{"formula": "Sr2Ru3O8", "sg": "C2/m", "case": "(110) surface, 10.8 Å film", "xc": "r2SCAN", "maximum local spin moment [μ_B]": 1.276}
{"formula": "FeZnPO₅", "sg": "P1̄, No. 2", "xc": "r2SCAN", "maximum local spin moment [μ_B]": 3.945}
{"formula": "Rb2NaCuF6", "sg": "Fm-3m", "xc": "HLE17", "maximum local spin moment [μ_B]": 0.986}
{"formula": "NiNaO₂", "sg": "P2₁/c, No. 14", "case": "(010) face, 9.0 Å film", "xc": "r2SCAN", "maximum local spin moment [μ_B]": 1.455}
{"formula": "NiBaF₄", "sg": "Cmc2₁, No. 36", "case": "(010) face, 14.4 Å film", "xc": "r2SCAN", "maximum local spin moment [μ_B]": 1.770}
{"formula": "CrRb₂CsF₆", "sg": "Fm3̄m, No. 225", "xc": "HSE06", "maximum local spin moment [μ_B]": 2.582}
{"formula": "MoRb₂O₄", "sg": "C2/m, No. 12", "case": "Cl_{O} (site 1 of 3), 1 in 16", "xc": "r2SCAN", "remark": "doubtful: two programs disagree under PBEsol", "maximum local spin moment [μ_B]": 0.673}
{"formula": "MnCaOS", "sg": "Cmc2₁, No. 36", "case": "(100) face, 7.5 Å film", "xc": "HISS", "remark": "not the ground state", "maximum local spin moment [μ_B]": 4.252}